{"compound": "α-cristobalite SiO2(101) surface with 4.9 single silanol groups per nm²", "system": "band of the rock of CH3 bonded to N (mixed with the antisymmetric N-C stretch of CH3 bonded to N; the 3rd highest in wavenumber of 3 such; 6 modes per cell) at the reacting site after the step Mg-O-H* + Hf(NMe2)4 → Mg-O-Hf(NMe2)3* + HNMe2 (earlier: MgCp2 binds at O-H and loses Cp as CpH, then H2O replaces the grafted group's Cp with OH, releasing CpH), supercell cross-section 1.6 nm²", "method": "r²SCAN+rVV10", "remark": "the product may have lower forms", "share of the named motion in the band [%]": 80}